Q: What does r2SCAN+rVV10 with the RPA's correction give for a neutral Cu vacancy in Cu3TaTe4 (P-43m)?
A: The energy of a vacancy of Cu with the RPA's correction is 1.22 eV.

Task: estimate the r2SCAN with the RPA's correction result for a neutral Cu-site vacancy (V_Cu) in chalcopyrite AlCuSe₂.
Answer: energy of a vacancy of Cu with the RPA's correction 0.68 eV

Task: estimate the r2SCAN with the RPA's correction result for a neutral Cu-site vacancy (V_Cu) in stannite Cu₂MgS₄Sn.
Answer: energy of a vacancy of Cu with the RPA's correction 1.02 eV

Q: What does r2SCAN with the RPA's correction give for a neutral Cu vacancy in chalcopyrite CuGaSe2 (I-42d)?
A: The energy of a vacancy of Cu with the RPA's correction is 0.63 eV.

Q: What does r2SCAN with the RPA's correction give for a neutral Cu vacancy in CuPt2S4 (P2/m)?
A: The energy of a vacancy of Cu with the RPA's correction is 1.21 eV.

Task: estimate the r2SCAN with the RPA's correction result for a neutral Cu-site vacancy (V_Cu) in AgCuZn₂ (P4/mmm).
Answer: energy of a vacancy of Cu with the RPA's correction 0.42 eV